First-principles data

Crystal, Space group, Functional, Am-projected spin moment magnitude from a calculation with spin-orbit coupling [Bohr magnetons], net spin magnetic moment including spin–orbit interaction [μB per formula unit]
Am1 Ba2 K3 O6, No. 12, r2SCAN, 3.86, 3.86